DFT results

| compound | space group | functional | remark | E_f [eV/atom] |
|---|---|---|---|---|
| TaCr₃Al₂C₂ | #156 | MS-PBEl | - | -0.1 |
| Zr2TiCo2Si3 | Cmc21 | r2SCAN+rVV10 | - | -0.8 |
| Cu₂SnS₂Te | #44 | r2SCAN meta-GGA | - | -0.3 |
| InAl₃P₄ | #156 | r2SCAN+rVV10 | - | -0.6 |
| silver aluminium telluride | #33 | HSE06 hybrid DFT | - | -0.5 |
| Ag₂CeN₂ | #164 | TM | - | -0.3 |
| CaGa₂Te₄ | #111 | HSE06 hybrid DFT | doubtful: it includes the strain energy of another functional's geometry | -0.7 |
| Mg₂SO₄ | #13 | r2SCAN meta-GGA | doubtful: it includes the strain energy of another functional's geometry | -1.7 |